First-principles data

| Crystal | Symmetry | Case | Method | Remark | Result |
|---|---|---|---|---|---|
| rutile germanium(IV) oxide | P42/mnm, tetragonal | defect pair of Ge-site Si and Ge-site As (Si_Ge–As_Ge), charge +1 | DFT-r2SCAN | such values missed their lab check | initial-state O 1s binding-energy shift from the perfect crystal (mean over 2 atoms 2.8 Å from the defect's centre) 0.21 eV; initial-state O 1s binding-energy shift from the perfect crystal (one atom 2.9 Å from the defect's centre) 0.83 eV; initial-state O 1s binding-energy shift from the perfect crystal (one atom 3.4 Å from the defect's centre) 0.24 eV; initial-state O 1s binding-energy shift from the perfect crystal (one atom 3.5 Å from the defect's centre) 0.79 eV; initial-state Ge 2p binding-energy shift from the perfect crystal (one atom 3.9 Å from the defect's centre, the lower in value of 2 sorts there) 0.27 eV; initial-state Ge 2p binding-energy shift from the perfect crystal (one atom 3.9 Å from the defect's centre, the higher in value of 2 sorts there) 0.45 eV |
| near-interfacial V_O defect with one H atom added, a-La2O3 on a-SiO2 | - | 2.4 Å into the amorphous La2O3 from interface 1 | DFT-HSE06 | one site in one model; the glass itself may hold the carrier; this method missed its lab check | transition level above valence band of amorphous La2O3 (+1/0) 4.08 eV |
| amorphous In-Ga oxide (In:Ga = 1:5) | - | O atom (neighbours Ga at 1.84 Å (which has 4 O), Ga at 1.96 Å (5 O), In at 2.12 Å (5 O)), defect-free, quenched sample 7, 1 eV broadening, energy scale calibrated to ZnO's measured peak | r²SCAN with half a core hole | not checked against measurements; a learned potential made the glass | peak cross-section of the O K-edge absorption (1st of 3 peaks) 1.07 Mb; peak cross-section of the O K-edge absorption (2nd of 3 peaks) 0.91 Mb; peak cross-section of the O K-edge absorption (3rd of 3 peaks) 0.87 Mb |
| amorphous In-Ga-Zn oxide (In:Ga:Zn = 2:1:3) | - | In atom (neighbours O at 2.08, 2.21, 2.24 and 2.27 Å; H at 1.79 Å; nearest metal In at 3.31 Å; 1.79 Å from the defect) at an O vacancy holding one H (charge +1; as H on metal; the missing O was bonded to 3 In and 1 Zn; nearest metals In at 2.0 Å, Zn at 2.3 Å, In at 2.4 Å, In at 2.5 Å and Zn at 2.8 Å) | DFT-r2SCAN | not checked against measurements; a learned potential made the glass; without the cell's charged background, about 0.2 eV higher per unit of positive charge; with the core hole its sign may differ | initial-state In 1s binding-energy shift (relative to its element's mean in the defect-free film) 0.56 eV; initial-state In 1s binding-energy shift (relative to the same atom without the defect) 0.32 eV |
| gaseous PtF3 | - | name: platinum trifluoride | G0W0@ωB97X-D3(BJ)//ωB97X-D3(BJ) | not checked against measurements | binding energy of occupied level 1 (counted from the highest, with levels of like energy grouped) 11.8 eV; binding energy of occupied level 2 (counted from the highest, with levels of like energy grouped) 12.1 eV; binding energy of occupied level 3 (counted from the highest, with levels of like energy grouped) 12.6 eV; binding energy of occupied level 4 (counted from the highest, with levels of like energy grouped) 12.6 eV; binding energy of occupied level 5 (counted from the highest, with levels of like energy grouped) 12.8 eV; binding energy of occupied level 6 (counted from the highest, with levels of like energy grouped) 13.0 eV |
| a-InGaZnO (In:Ga:Zn = 1:4:1) | - | O atom (bonded to 3 Ga; 3.77 Å from the defect) at interstitial H (charge +1; as a hydroxyl; nearest metals Ga at 2.4 Å, In at 2.8 Å, Ga at 2.8 Å, Ga at 3.0 Å and In at 3.1 Å) | HSE06 on r²SCAN geometries | such values missed their lab check; a learned potential made the glass | quadrupole coupling C_Q of ¹⁷O 5.17 MHz |
| amorphous InGaZnO4 with 6.9 OH per nm² | - | surface Zn atom (bonded to 5 O; 3.2 Å below the adsorbate-free surface's top heavy atom) beside the adsorbed product of the step O-H* + O-AlMeCl* → (O)2AlCl* + CH4 (earlier: AlMe2Cl monomer binds at O-H and loses Me as CH4), coverage 0.86 per nm² | r²SCAN ΔSCF on r²SCAN+rVV10 geometries | its lab check passed, but had no case like this; one small patch, and a learned potential made the glass; the surface is metastable, as it has a lower form; the product may have lower forms | core-level Zn 2p3/2 binding-energy shift (relative to the substrate's own line) 0.21 eV; initial-state part of the Zn 2p3/2 shift (relative to the substrate's own line) -0.20 eV; final-state (screening) part of the Zn 2p3/2 shift (relative to the substrate's own line) 0.41 eV |
| c-Ge (Fd-3m) containing 1.4×10²¹ V atoms per cm³ on lattice sites (3.12 at.%) | - | periodic array of neutral dopants, at the undoped r2SCAN lattice, no spin-orbit coupling, conduction band edge taken at L | HSE06 on r²SCAN geometries | not checked against measurements | calculated mean energy of the majority-spin V d level in the gap (above the valence band edge) 0.97 eV; calculated bottom of the majority-spin V d level in the gap (above the valence band edge) 0.97 eV; calculated top of the majority-spin V d level in the gap (above the valence band edge) 0.97 eV; filling of the majority-spin V d level in the gap 0.0 %; share on V of the majority-spin V d level in the gap 50 % |